rhombohedral Pd3SeS5 (R3, rhombohedral), biaxially strained by +1% in the (0001) plane / r2SCAN+D3(BJ) / density of electronic states g(E) within roughly 0.2 eV on either side of the Fermi level: 0.302 states/eV per atom / E_strain: 2.060 meV per atom / mean in-plane stress σ∥ (positive = tensile): 1.775 GPa
PbSi4C3Ge2 (Imm2) / LDA / formation energy: 0.27 eV per atom
triclinic C9H11NO3 (P1, triclinic) / LDA / calculated smallest valence-to-conduction band gap at the same k-point: 3.233 eV
tetragonal RhNi2Cu2Al5 (P4mm, tetragonal), biaxially strained by -1% in the (001) plane / HSE12s / calculated band gap: 0.00 eV